1. Au<sub>3</sub>PtGa<sub>4</sub> (P4/mmm, tetragonal): r2SCAN+SOC near-Fermi-level density of states (DOS, window half-width ≈ 0.2 eV) 0.279 states/eV per atom
2. MnAgZnIn (P4mm, tetragonal): DFT (PBEsol) (remark: doubtful: it relaxed to a cell whose proportions differ from the given one's by over 8%) volume per atom 15.9 Å³/atom
3. Li<sub>2</sub>AlIrO<sub>4</sub> (P2/m, monoclinic): DFT (r2SCAN) min. O–1NN distance 1.883 Å, largest O–ligand distance in the first coordination shell 2.289 Å
4. CSiGe2 (Pmm2): PET-OMat-S (machine-learned potential) (remark: doubtful: it relaxed to a cell whose proportions differ from the given one's by over 8%) enthalpy of formation 0.39 eV atom⁻¹
5. Mg2Pb3S3Se2 (R-3m): DFT (PBEsol) θ<sub>D</sub>^el 254.6 K
6. Li<sub>2</sub>SrCaSb<sub>2</sub> (P-3m1, trigonal): PBE0 computed bandgap energy 1.63 eV
7. BeCuGaTe<sub>3</sub> (Cm, monoclinic): SevenNet-0+D3(BJ) (machine-learned potential) volume per atom 25.0 Å³/atom
8. Cd<sub>3</sub>Pd<sub>3</sub>Zn<sub>2</sub> (Immm, orthorhombic): DFT (PBEsol) enthalpy of formation -0.35 eV atom⁻¹
9. Ta<sub>2</sub>S<sub>5</sub> (C2/c, monoclinic): DFT-LDA (remark: doubtful: it includes the strain energy of another functional's geometry) enthalpy of formation -0.86 eV atom⁻¹
10. 1T-HfS<sub>2</sub>, +1.2% uniaxial strain along [1-100]: r2SCAN+D3(BJ) mean transverse normal strain -0.212 %
11. Ca2Os2Ge2C (C2/m), +3.6% shear strain between [010] and [001]: HISS near-Fermi-level density of states (DOS, window half-width ≈ 0.2 eV) 0.243 states/eV per atom, elastic strain energy 4.318 meV atom⁻¹, shear stress σ<sub>s</sub> 2.149 GPa
12. Ba5Au2O8 (I4/mmm): HSE12s computed bandgap energy 3.13 eV
13. Pb4S3Se (C2/m): DFT (r2SCAN) (remark: doubtful) hole effective mass (harmonic mean over directions) 0.147 m₀
14. ordered Mg<sub>0.5</sub>Cd<sub>0.5</sub>Se (P-4m2, tetragonal), on the lattice of MgCdS2: MVS computed minimum direct band gap 3.141 eV
15. Cd4SSe3 (Pm), +1.6% biaxial strain in the (001) plane: r2SCANh computed minimum direct band gap 1.589 eV
16. ordered HgS<sub>0.75</sub>Te<sub>0.25</sub> (Cm, monoclinic): hybrid DFT (HSE06) computed bandgap energy 0.00 eV